| formula | case | theory | isotropic ¹⁴N hfcc [MHz] | ¹⁴N dipolar HFCC A_dip (A∥ = A_iso + 2A_dip) [MHz] | ¹⁴N nuclear quadrupole coupling constant [MHz] | net spin within the atom's Voronoi cell [electrons] |
|---|---|---|---|---|---|---|
| w-AlN | lithium–zinc complex (Li_Al–Zn_Al), charge -1, spin 1, about Cs symmetry, nucleus: N with 3 Al at 1.85 to 1.86 Å and 1 Zn at 2.04 Å, 5.19 Å from the atom with the most spin | PBEsol on HSE06 geometries | 3.47 | 3.10 | 1.45 | 0.125 |